Within DFT (r2SCAN), an O atom (bonded to 1 In and 2 Ga; 3.99 Å from the defect) at interstitial H (charge -1; as H on metal; nearest metals Ga at 1.5 Å, Ga at 2.6 Å, Ga at 2.7 Å, In at 2.8 Å and Ga at 3.1 Å) in amorphous In-Ga-O with In:Ga = 1:5 (remark: such values missed their lab check; a learned potential made the glass; usually not the lowest form at this charge; includes a lasting rearrangement of the glass; the sign means little, as η is near 1) is found to have an electric quadrupole coupling constant C_Q of the O-17 nucleus of 2.90 MHz and an asymmetry parameter η of the electric field gradient tensor of 0.94.

Within PBEsol ΔSCF on r2SCAN+rVV10 geometries, a C atom (bonded to H and 2 C) of intact adsorbed acetylacetone (enol) on bare α-Al2O3(1-102) (coverage 0.82 per nm²) (remark: not checked against measurements; at best metastable, as a reacted form is lower) is found to have a C 1s BE shift (ref. C bound to H and 2 C in Hacac vapor) of 0.61 eV.